Calculated properties

Task: estimate the r2SCAN+rVV10 result for a vacuum-separated Hf0.5Zr0.5O2 (100) slab containing 8 cation planes and constructed from the tetragonal structure (space group P42/nmc) (indexed on a 3.6 × 3.6 × 5.2 Å cell, Hf and Zr in alternate planes, in-plane lattice relaxed, with areas as cut, bare) (remark: not checked against measurements; the film left that phase as it relaxed, and what it became depends on the search).
Answer: lower principal in-plane strain from the bulk's lattice (positive if tensile) -5.58 %, higher principal in-plane strain from the bulk's lattice (positive if tensile) 4.08 % and energy gained by relaxing the in-plane lattice 126.7 meV per cation